{"formula": "IrP₂", "sg": "P2₁/c, no. 14", "xc": "r²SCAN+rVV10", "K_0 [GPa]": 213}
{"formula": "Ti₆Fe₇Zn₅", "sg": "P6₃/mmc, no. 194", "xc": "r2SCAN", "K_0 [GPa]": 131}